Within r2SCAN meta-GGA, Sr₂Ag₂PBi (P3m1) is found to have a unit-cell parameter a of 4.683 angstrom and a lattice parameter c of 8.505 angstrom. Within PET-OMat-S (machine-learned potential), Pb substituting for Ti in C15 TiCo2 (Fd-3m) (1 in 8) is found to have a substitution energy E_sub of 1.9 eV.